Calculated properties

When boron replacing aluminum in CuAu-ordered Ga0.5Al0.5As (No. 115) (alloy with ordered site occupancies) is calculated with DD-RSH-CAM, the B–As nearest-neighbour bond length for charge 0 is 2.16 angstrom and the off-center displacement of B (charge state 0) is 0.01 angstrom.